Computed values

When B1 In4 N2 Sb3 [R3m, #160] is calculated with PET-OMat-S (machine-learned potential) (remark: without LO-TO splitting), the highest-frequency Γ mode without LO–TO splitting is 1080 cm^-1.

We ran DFT-HSE06 on Mn1 Ta2 [I4/mmm, #139] and found that its cell volume per atom is 15.5 A^3/atom.

When ordered Hf0.5Ti1.5Zn [P-3m1, #164] is calculated with DFT-r2SCAN (remark: doubtful), the net magnetization is 0.65 μ_B/atom.

We ran PET-OMat-S (machine-learned potential) on cubic BaFeO3 [Pm-3m] (at 1.5 GPa) and found that its lowest zone-center optical phonon frequency (negative if imaginary) is 170.8 cm^-1.